CsRb₂As (Fm3̄m)
functional: PBEsol+D3
remark: without LO-TO splitting
top optical phonon: 89 cm-1